Compound; Symmetry; Theory; Result
In3GaSb4; P-43m; r²SCAN+rVV10; "G_Hill 23.68 GPa; polycrystalline Young's modulus (Hill) 60.77 GPa; elastic stiffness constant C11 68.55 GPa; elastic stiffness constant C12 35.74 GPa; elastic stiffness constant C44 30.29 GPa; Voigt-Reuss-Hill Poisson ratio ν_VRH 0.283"
CdSnO3; R32; PBE+D3(BJ); "G_Hill 45.03 GPa; polycrystalline Young's modulus (Hill) 122.3 GPa; elastic stiffness constant C11 229.3 GPa; elastic stiffness constant C12 146.9 GPa; elastic stiffness constant C13 95.65 GPa"